Calculated properties

Formula	Space group	System	Functional	Remark	Result
monoclinic ZrO2	P2_1/c, monoclinic	nearest-neighbor Si(Zr)–Si(Zr) pair, charge +1, spin 1/2, about C1 symmetry, nucleus: Zr with 7 O at 2.05 to 2.26 Å, 2.21 Å from the atom with the most spin	r2SCAN on HSE06 geometries	-	C_Q(⁹¹Zr) -42.9 MHz; net spin within the atom's Voronoi cell -0.011 electrons
ZrSiO4	I41/amd	vacancy of O next to a vacancy of Si, charge -1, spin 1/2, about C1 symmetry, nucleus: Zr with 8 O at 1.92 to 2.38 Å, 4.51 Å from the atom with the most spin	PBEsol on HSE06 geometries	this charge is never the stable one; the sign means little, as η is near 1	C_Q(⁹¹Zr) 41.8 MHz
alpha-quartz SiO2	P3_221, trigonal	nearest-neighbor Zr(Si)–Sn(Si) pair, charge +1, spin 1/2, about C1 symmetry, nucleus: Zr with 6 O at 1.89 to 2.74 Å, part of the defect, 2.33 Å from the atom with the most spin	DD-PBE0 on HSE06 geometries	-	C_Q(⁹¹Zr) -71.6 MHz; net spin within the atom's Voronoi cell -0.012 electrons
HfZrO4	Pc, monoclinic	nearest-neighbor W(Hf)–Ga(Hf) pair, polar orthorhombic phase, Hf and Zr in alternate (001) planes, charge -1, spin 1, about C1 symmetry, nucleus: Zr with 7 O at 2.08 to 2.29 Å, 3.38 Å from the atom with the most spin	r2SCAN on HSE06 geometries	not checked against measurements	C_Q(⁹¹Zr) 26.5 MHz
monoclinic HfO2	P21/c	Si on Hf's site next to Zr on Hf's site, charge -1, spin 1/2, about C1 symmetry, nucleus: Zr with 7 O at 2.09 to 2.22 Å, part of the defect, 3.33 Å from the atom with the most spin	PBEsol on HSE06 geometries	-	C_Q(⁹¹Zr) 33.3 MHz; net spin within the atom's Voronoi cell 0.014 electrons
α-Al2O3	R-3c	Mg on Al's site next to Zr on Al's site, charge -1, spin 1/2, about C1 symmetry, nucleus: Zr with 6 O at 1.97 to 2.21 Å, part of the defect and with the most spin	HSE	not checked against measurements	C_Q(⁹¹Zr) -44.9 MHz; EFG asymmetry parameter η 0.41
w-AlN	-	nearest-neighbor Zr(Al)–Zr(Al) pair, charge -1, spin 1/2, about Cs symmetry, nucleus: Zr with 5 N at 2.10 to 2.79 Å, part of the defect, 2.79 Å from the atom with the most spin	PBEsol on HSE06 geometries	not checked against measurements	C_Q(⁹¹Zr) -25.7 MHz